Formula	Symmetry	Case	Functional	vdW-corrected r2SCAN ω_min over optical modes at Γ and cell-doubling modes [cm-1]
thallium silver iodide (TlAgI₂)	No. 140	-	r2SCAN+rVV10	21
lithium copper indium telluride (LiCuIn₂Te₄)	No. 121	element: Cu	r2SCAN+rVV10	31
copper magnesium scandium telluride (CuMg₂ScTe₄)	No. 121	element: Cu	r2SCAN+rVV10	31
copper gold aluminum telluride (CuAuAl₂Te₄)	No. 121	element: Cu	r2SCAN+rVV10	22
yttrium silver sulfide (YAgS₂)	No. 164	element: Ag	r2SCAN+rVV10	19